Simulation summary

| compound | system | functional | remark | result |
|---|---|---|---|---|
| amorphous SiO2 with 4.1 OH per nm² | reaction OH* + tBuCOOH → O2CtBu* + H2O (tBuCOOH = pivalic acid), 1.45 nm² cell, gas at 10 Pa | transition-state theory on ωB97M-V//r2SCAN+rVV10 | r2SCAN+rVV10 missed its lab check on sticking probabilities; one patch of a glass that a learned potential made; the saddle covers only part of the step; the slab has a lower form | log₁₀ of the net reaction rate per surface site (s⁻¹) at 150 °C, side reactions ignored -2.1; log₁₀ of the net reaction rate per surface site (s⁻¹) at 250 °C, side reactions ignored -1.8; log₁₀ of the net reaction rate per surface site (s⁻¹) at 350 °C, side reactions ignored -1.8; log₁₀ of the net reaction rate per surface site (s⁻¹) at 450 °C, side reactions ignored -1.8 |
| amorphous Si3N4 with 4.3 NH2 and 4.3 NH per nm² | reaction N-H* + HfCl4 → N-HfCl3* + HCl at a full inhibitor layer of benzenethiol (bound by PhSH + NH2* → C6H5S* + NH3; 3.4 per nm²), less one molecule per cell,, 1.16 nm² cell, gas at 10 Pa | transition-state theory on rev-vdW-DF2//r2SCAN+rVV10 | not checked against measurements; its edge-sharing tetrahedra may be unusually reactive; one patch of a glass that a learned potential made; the slab has a lower form; with estimated vibrations | log₁₀ of the net reaction rate per surface site (s⁻¹) at 150 °C, side reactions ignored -5.8; log₁₀ of the net reaction rate per surface site (s⁻¹) at 250 °C, side reactions ignored -5.0; log₁₀ of the net reaction rate per surface site (s⁻¹) at 350 °C, side reactions ignored -4.4 |
| clean TiN (100) facet | reaction BuCCH → C6H10* (in which its C bonds to the surface's N; BuCCH = 1-hexyne), lateral cell area 1.16 nm², under 10 Pa of gas | transition-state theory on rev-vdW-DF2//r2SCAN+rVV10 | this method missed its lab check on sticking probabilities; the product can fall back, so it assumes a further step that takes 1 s; with estimated vibrations | log₁₀ of the net reaction rate per surface site (s⁻¹) at 150 °C, side reactions ignored -3.8; log₁₀ of the net reaction rate per surface site (s⁻¹) at 250 °C, side reactions ignored -5.7; log₁₀ of the net reaction rate per surface site (s⁻¹) at 350 °C, side reactions ignored -7.0; log₁₀ of the net reaction rate per surface site (s⁻¹) at 450 °C, side reactions ignored -7.9 |
| clean W(110) | reaction AlCl3 → AlCl2* + Cl* at a full inhibitor layer of aniline (bound by aniline → C6H6N* + ½ H2; 2.0 per nm²), lateral cell area 1.48 nm², under 10 Pa of gas | transition-state theory on r2SCAN+rVV10 | not checked against measurements; the product can fall back, so it assumes a further step that takes 1 s; with estimated vibrations | log₁₀ of the net reaction rate per surface site (s⁻¹) at 150 °C, side reactions ignored 1.3; log₁₀ of the net reaction rate per surface site (s⁻¹) at 250 °C, side reactions ignored 1.0; log₁₀ of the net reaction rate per surface site (s⁻¹) at 350 °C, side reactions ignored 0.9 |
| amorphous HfO2 with 6.7 OH per nm² | reaction O-H* + GaMe3 → O-GaMe2* + CH4 (GaMe3 = trimethylgallium), 1.19 nm² cell, gas at 10 Pa | transition-state theory on rev-vdW-DF2//r2SCAN+rVV10 | this method missed its lab check on sticking probabilities; one patch of a glass that a learned potential made | log₁₀ of the net reaction rate per surface site (s⁻¹) at 150 °C, side reactions ignored 3.5; log₁₀ of the net reaction rate per surface site (s⁻¹) at 250 °C, side reactions ignored 2.5; log₁₀ of the net reaction rate per surface site (s⁻¹) at 350 °C, side reactions ignored 1.8; log₁₀ of the net reaction rate per surface site (s⁻¹) at 450 °C, side reactions ignored 1.4 |
| clean Cu(111) | reaction Ru(EtCp)2 → C14H17Ru* + H* (by C-H scission; Ru(EtCp)2 = bis(ethylcyclopentadienyl)ruthenium) at a full inhibitor layer of trichloro(propyl)silane (bound by Si(nPr)Cl3 → SiC3H7Cl2* + Cl*; 2.0 per nm²), lateral cell area 1.48 nm², under 10 Pa of gas | transition-state theory on rev-vdW-DF2//r2SCAN+rVV10 | not checked against measurements; an unconfirmed saddle; assumes that the H is carried off; the inhibitors move aside, over an unknown barrier; with estimated vibrations | log₁₀ of the net reaction rate per surface site (s⁻¹) at 150 °C, side reactions ignored -7.4; log₁₀ of the net reaction rate per surface site (s⁻¹) at 250 °C, side reactions ignored -6.1; log₁₀ of the net reaction rate per surface site (s⁻¹) at 350 °C, side reactions ignored -5.2 |
| clean Mo(110) | reaction Mo(CO)6 → Mo(CO)5* + CO* at a full inhibitor layer of C6H6 (bound by C6H6 → C6H5* + ½ H2; 2.6 per nm²), lateral cell area 1.54 nm², under 10 Pa of gas | transition-state theory on rev-vdW-DF2//r2SCAN+rVV10 | not checked against measurements; from a constrained structure, not a true saddle; the inhibitors move aside, over an unknown barrier; the rate leaves out the wait in a deeper state, so may be far too fast; the top may be a constrained point on the way into the layer; with estimated vibrations | log₁₀ of the net reaction rate per surface site (s⁻¹) at 150 °C, side reactions ignored -6.7; log₁₀ of the net reaction rate per surface site (s⁻¹) at 250 °C, side reactions ignored -5.8; log₁₀ of the net reaction rate per surface site (s⁻¹) at 350 °C, side reactions ignored -5.1 |
| Si(100)-(2×1) with one Si–OH and one Si–H per dimer and all Si–OH sites along the same edge of the row | reaction Si-H* + Ru(EtCp)2 → Si-Ru(EtCp)* + EtCpH (Ru(EtCp)2 = bis(ethylcyclopentadienyl)ruthenium) at a full inhibitor layer of (dimethylamino)trimethylsilane (bound by SiMe3(NMe2) + H* → SiC3H9* + C2H7N; 3.4 per nm²), lateral cell area 1.18 nm², under 10 Pa of gas | transition-state theory on r2SCAN+rVV10 | not checked against measurements; crowded by its periodic images; from a constrained structure, not a true saddle; the final products' energy is unknown; with estimated vibrations | log₁₀ of the net reaction rate per surface site (s⁻¹) at 150 °C, side reactions ignored -89.1; log₁₀ of the net reaction rate per surface site (s⁻¹) at 250 °C, side reactions ignored -72.7; log₁₀ of the net reaction rate per surface site (s⁻¹) at 350 °C, side reactions ignored -61.6 |
| OH-terminated amorphous TiO₂ (4.1 OH nm⁻²) | reaction O-H* + HfCl4 → O-HfCl3* + HCl at a full inhibitor layer of acetylacetone (enol) (bound by Hacac + OH* → C5H7O2* + H2O; 2.0 per nm²), lateral cell area 1.46 nm², under 10 Pa of gas | transition-state theory on optB88-vdW//r2SCAN+rVV10 | not checked against measurements; one patch of a glass that a learned potential made; with estimated vibrations | log₁₀ of the net reaction rate per surface site (s⁻¹) at 150 °C, side reactions ignored 4.1; log₁₀ of the net reaction rate per surface site (s⁻¹) at 250 °C, side reactions ignored 4.1; log₁₀ of the net reaction rate per surface site (s⁻¹) at 350 °C, side reactions ignored 4.1 |
| hydroxylated monoclinic ZrO₂(1̄11) facet bearing 4.5 bridging OH groups per square nanometer | reaction O-H* + Ru(EtCp)2 → O-Ru(EtCp)* + EtCpH (Ru(EtCp)2 = bis(ethylcyclopentadienyl)ruthenium) at a full inhibitor layer of butanal (bound by butanal + H* → C4H9O*; 3.0 per nm²), lateral cell area 1.33 nm², under 10 Pa of gas | transition-state theory on rev-vdW-DF2//r2SCAN+rVV10 | not checked against measurements; from a constrained structure, not a true saddle; the final products' energy is unknown; with estimated vibrations | log₁₀ of the net reaction rate per surface site (s⁻¹) at 150 °C, side reactions ignored -40.1; log₁₀ of the net reaction rate per surface site (s⁻¹) at 250 °C, side reactions ignored -32.8; log₁₀ of the net reaction rate per surface site (s⁻¹) at 350 °C, side reactions ignored -27.8 |
| disordered RuO2 layer on Ru(0001), with 3.8 OH per nm² (a model of ruthenium's native oxide) | reaction O-[C3H9Si]* + MoCl5 → O-MoCl4* + [C3H9Si]Cl at a full inhibitor layer of (dimethylamino)trimethylsilane (bound by SiMe3(NMe2) + H* → SiC3H9* + C2H7N; 2.5 per nm²), 1.57 nm² cell, gas at 10 Pa | transition-state theory on r2SCAN+rVV10 | not checked against measurements; from a constrained structure, not a true saddle; one patch of a glass that a learned potential made; other bonds change too; with estimated vibrations | log₁₀ of the net reaction rate per surface site (s⁻¹) at 250 °C, side reactions ignored -15.7; log₁₀ of the net reaction rate per surface site (s⁻¹) at 400 °C, side reactions ignored -12.7; log₁₀ of the net reaction rate per surface site (s⁻¹) at 550 °C, side reactions ignored -10.7 |
| clean Ru(0001) | reaction HfCp(NMe2)3 → Hf(C5H5)(NMe2)2* + NMe2* (HfCp(NMe2)3 = (cyclopentadienyl)tris(dimethylamido)hafnium) at a full inhibitor layer of bis(dimethylamino)dimethylsilane (bound by SiMe2(NMe2)2 → SiC6H17N2* + ½ H2; 1.9 per nm²), lateral cell area 1.57 nm², under 10 Pa of gas | transition-state theory on optB88-vdW//r2SCAN+rVV10 | not checked against measurements; a product has no bond to the surface, and might desorb; an unconfirmed saddle; the inhibitors move aside, over an unknown barrier; the product can fall back, so it assumes a further step that takes 1 s; with estimated vibrations | log₁₀ of the net reaction rate per surface site (s⁻¹) at 150 °C, side reactions ignored -31.0; log₁₀ of the net reaction rate per surface site (s⁻¹) at 250 °C, side reactions ignored -26.5; log₁₀ of the net reaction rate per surface site (s⁻¹) at 350 °C, side reactions ignored -25.0 |
| OH-terminated amorphous Ta₂O₅ (4.7 OH nm⁻²) | reaction O-[C4H12NSi]* + MoO2Cl2 → O-MoO2Cl* + [C4H12NSi]Cl at a full inhibitor layer of bis(dimethylamino)dimethylsilane (bound by SiMe2(NMe2)2 + H* → SiC4H12N* + C2H7N; 3.1 per nm²), less one molecule per cell,, lateral cell area 1.27 nm², under 10 Pa of gas | transition-state theory on rev-vdW-DF2//r2SCAN+rVV10 | not checked against measurements; one patch of a glass that a learned potential made; the slab has a lower form; with estimated vibrations | log₁₀ of the net reaction rate per surface site (s⁻¹) at 250 °C, side reactions ignored -12.1; log₁₀ of the net reaction rate per surface site (s⁻¹) at 400 °C, side reactions ignored -9.6; log₁₀ of the net reaction rate per surface site (s⁻¹) at 550 °C, side reactions ignored -7.9 |
| clean Co(0001) | reaction Ru(EtCp)2 → Ru(EtCp)* + EtCp* (Ru(EtCp)2 = bis(ethylcyclopentadienyl)ruthenium) at a full inhibitor layer of aniline (bound by aniline → C6H6N* + ½ H2; 2.0 per nm²), lateral cell area 1.47 nm², under 10 Pa of gas | transition-state theory on rev-vdW-DF2//r2SCAN+rVV10 | not checked against measurements; from a constrained structure, not a true saddle; the inhibitors move aside, over an unknown barrier; the product can fall back, so it assumes a further step that takes 1 s; with estimated vibrations | log₁₀ of the net reaction rate per surface site (s⁻¹) at 150 °C, side reactions ignored -14.9; log₁₀ of the net reaction rate per surface site (s⁻¹) at 250 °C, side reactions ignored -14.4; log₁₀ of the net reaction rate per surface site (s⁻¹) at 350 °C, side reactions ignored -14.2 |
| OH-terminated amorphous Al₂O₃ (7.2 OH nm⁻²) | reaction O-H* + MoO2Cl2 → O-MoO2Cl* + HCl at a full inhibitor layer of 1,2,4-triazole (bound by triazole + OH* → C2H2N3* + H2O; 2.7 per nm²), lateral cell area 1.11 nm², under 10 Pa of gas | transition-state theory on r2SCAN+rVV10 | not checked against measurements; from a constrained structure, not a true saddle; one patch of a glass that a learned potential made; the slab has a lower form; with estimated vibrations | log₁₀ of the net reaction rate per surface site (s⁻¹) at 250 °C, side reactions ignored 2.5; log₁₀ of the net reaction rate per surface site (s⁻¹) at 400 °C, side reactions ignored 1.9; log₁₀ of the net reaction rate per surface site (s⁻¹) at 550 °C, side reactions ignored 1.5 |